Calculated properties

Formula & Space group & Functional & Density of states within about 0.2 eV of the Fermi level [states/eV per atom] \\
\hline
Hf$_{3}$TiP$_{4}$ & P3m1 & PBEsol+SOC & 0.287 \\